compound; space group; case; experiment; functional; remark; result
trigonal FeGa₂S₄; -; 2D sheet, 1-layer-thick film; -; LDA (VWN); -; net spin moment 0.52 Bohr magnetons per atom
Cd₂AsI(112̄0) surface; R3m, rhombohedral; slab thickness = 4.5 Å; -; MS2; doubtful: it includes the strain energy of another functional's geometry; specific surface energy 0.18 J/m²
tetragonal BaFe₂As₂(101) surface; -; slab thickness = 3.7 Å; -; DFT-PBEsol; -; net spin moment 0.87 Bohr magnetons per atom
Mg3Bi; Pm-3m; Cd substituting for Bi, 12.5% Cd; -; DFT-PBEsol; -; "cell parameter a 4.541 Å; mean dopant–neighbour distance over the 12 closest atoms 3.110 Å; change in cell volume per atom -1.442 %"
15R-ZnS(112̄0) surface; R3m, rhombohedral; slab thickness = 7.6 Å; bulk ZnS (β, zincblende, F-43m): band gap 3.84 eV; DFT-PBEsol; -; calculated bandgap energy 2.62 eV
Li₂AuGe; F4̄3m, cubic; palladium-for-gold substitution (Pd_Au), 1 out of 8; -; DFT-PBE; doubtful: the k-mesh, or the interpolation on it, may be too coarse; DOS within ~0.4 eV of E_F 0.264 states/eV per atom
In₂Al₂PSb₃; Pmm2, orthorhombic; -; -; DFT-PBEsol; -; "Hill-averaged shear modulus G_H 26.55 GPa; aggregate Young's modulus Y (VRH) 68.29 GPa"
MgZnGa₃AlO₈; R3m, rhombohedral; -; -; SevenNet-l3i5+D3(BJ) (machine-learned potential); -; "Hill-averaged shear modulus G_H 76.67 GPa; aggregate Young's modulus Y (VRH) 200.9 GPa; frequency of the highest optical mode at Γ in the computed cell 682.2 cm^-1; energy of mixing ΔE_mix (reference states: Zn₂Ga₃AlO₈ and Mg₂Ga₃AlO₈, both in space group R3̄m) -1.113 meV/atom; Poisson's ratio ν_H in the Hill approximation 0.310; v_L (polycrystal) 7.315 km/s"
Lu₂Si₂O₇; C2/m, monoclinic; neutral oxygen self-interstitial (Oᵢ), relative to the pure elements, supercell of 33 atoms; -; MACE-MPA-0 (machine-learned potential); -; energy of formation 1.48 eV
GeSSe; Cc, monoclinic; gallium-for-germanium substitution (Ga_Ge), Ga doping level: 25%; -; PBE+D3; -; "calculated largest spacing between adjacent energy levels near the Fermi level 1.212 eV; calculated energy gap between occupied and unoccupied states 0.000 eV"
Cr; -; thin film exposing the (001) face, roughly 10 angstroms thick; -; WC; doubtful; workfunction 4.16 eV
ZrTi₂(101̄0) surface; P6/mmm, hexagonal; slab thickness = 16.1 Å; -; DFT-PBE; -; workfunction 3.54 eV
Sr3CaMg8; P3m1; -; -; DFT (r2SCAN); doubtful: it includes the strain energy of another functional's geometry; energy of mixing ΔE_mix (reference states: CaMg₂ and SrMg₂, both in space group P63/mmc) 3.124 meV/atom
Li₂PdO₂; Immm, orthorhombic; -; -; revPBE; doubtful: it includes the strain energy of another functional's geometry; formation energy per atom -1.20 eV per atom
Sb₂SeTe₂(010) surface; Pm, monoclinic; slab thickness = 14.7 Å; -; DFT-PBE; -; specific surface energy 0.30 J/m²
Mg2SnGeO6; R3; -; -; DFT-PBE; -; cell volume per atom 10.9 Å3/atom